Within rev-vdW-DF2, MoCp2Cl2 adsorbed on Mo(110) precovered with 9.1 CO per nm² (periodic surface cell of 1.75 square nanometres) (remark: an adsorbed state may be short-lived) is found to have a d(Cl_ads–Mo_surf), shortest of 2.53 Å, a length of the longest Mo-C bond within the adsorbed species of 2.39 Å, a longest C–C bond in the adsorbed species of 1.44 Å and a length of the longest Mo-Cl bond within the adsorbed species of 2.63 Å.